DFT results

Compound & Symmetry & System & Method & Remark & Result \\
\hline
interstitial H in amorphous In-Sn-Zn oxide (In:Sn:Zn = 4:1:1) & - & 150-atom sample no. 6 & hybrid DFT (HSE06) & a learned potential made the glass; the activation energy is too high, to judge by measurements on In-Ga-Zn oxides & minimax barrier for long-range diffusion starting at the lowest-energy site, charge state +1 1.58 eV \\
monoclinic ZrO2 & P21/c & Ca on Zr's site next to interstitial H, charge 0, spin 1/2, about C1 symmetry, nucleus: Zr with 7 O at 2.07 to 2.23 Å, 3.56 Å from the atom with the most spin, mean of 2 alike & hybrid DFT (HSE06) & this charge is never the stable one & C$_Q$(⁹¹Zr) -21.8 MHz; EFG asymmetry (V$_{xx}$ − V$_{yy}$)/V$_{zz}$ 0.51; spin density integrated over the atom's Voronoi cell -0.003 electrons; atomic s spin population ρ$_s$ (PAW sphere) -0.001 electrons; N$_d$↑ − N$_d$↓ in the atom's PAW sphere -0.003 electrons \\
polar orthorhombic (Pca21) Hf0.75Zr0.25O2 with Gd on 6.25% of the cation sites and compensating vacancies on 1.56% of the O sites & - & stress-free, one quasi-random Hf23Zr7Gd2O63 cell, uniform polarization reversal with the polar and spacer layers swapping roles & r2SCAN+rVV10 & this method missed its lab check; real films switch at far lower fields & intrinsic coercive field from max. dE/dP along the path, forward switching 12.2 MV/cm; ideal coercive field from the steepest point of the switching energy profile, backward 9.3 MV/cm \\
bilayer of GaSe-type Ga2SSe (Se-Ga-Ga-S from the bottom) on HfS2 in AbC BaaB stacking & - & registry given bottom first, anions in caps, strained to a shared lattice constant a & rev-vdW-DF2 & not checked against measurements & valence band edge referenced to the upper vacuum level -6.301 eV; vacuum-aligned CBM (top-side vacuum reference) -5.572 eV \\
wurtzite AlN & P63mc & Ge on Al's site next to a vacancy of N, charge -3, spin 1/2, about Cs symmetry, nucleus: Al with 4 N at 1.81 to 1.94 Å, 3.27 Å from the atom with the most spin, mean of 2 alike & r2SCAN on HSE06 geometries & the isotropic part lacks core polarization & isotropic ²⁷Al HFCC -5.14 MHz; ²⁷Al anisotropic hyperfine constant b (A∥ = a + 2b) 0.22 MHz \\
indium gallium oxide (amorphous, 1 In per 2 Ga) & - & O atom (bonded to 1 In and 2 Ga; 3.00 Å from the defect) at interstitial H (charge -1; as a hydroxyl; nearest metals Ga at 2.5 Å, In at 2.7 Å, Ga at 2.8 Å, Ga at 3.0 Å and In at 3.1 Å) & DFT (r2SCAN) & such values missed their lab check; a learned potential made the glass; metals trap two of the electrons, and in HSE06 such forms are almost never as stable as charge +1 & ¹⁷O quadrupolar coupling constant C_Q 5.26 MHz; electric-field-gradient (EFG) asymmetry η 0.44 \\
4H-SiC(0001) fully OH-covered, one OH per top Si atom & - & reaction O-H* + ZnEt2 → O-ZnEt* + C2H6 (first ligand exchange), cell area 0.98 nm² & rev-vdW-DF2//r2SCAN+rVV10 & r2SCAN+rVV10 missed its lab check on barriers; on the hexagonally stacked one of this polytype's two terraces & ΔE‡ relative to the adsorbed reactants 0.61 eV; TS energy relative to isolated reactants 0.19 eV; backward activation energy from the adsorbed product complex 1.98 eV; overall activation energy (maximum energy increase from any state to any later state, including desorption) 0.61 eV \\
Ru & P6$_3$/mmc, No. 194 & random substitution of ruthenium by cobalt, c = 12.0/100 per lattice site, FM starting guess & DFT-PBEsol & - & minimum interatomic distance r$_{min}$ for Co-Co pairs 2.54 angstrom; shortest Co–Ru distance 2.53 angstrom; minimum interatomic distance r$_{min}$ for Ru-Ru pairs 2.55 angstrom \\